Computed values

Compound	Symmetry	System	Method	²³Na NQCC [MHz]	Site spin magnetisation (Voronoi-cell integration) [electrons]
MgO	Fm-3m	N on O's site next to Na on Mg's site, charge -1, spin 1/2, about C4v symmetry, nucleus: Na with 5 O at 2.19 to 2.22 Å and 1 N at 2.21 Å, part of the defect, 2.21 Å from the atom with the most spin	r2SCAN on HSE06 geometries	1.57	0.033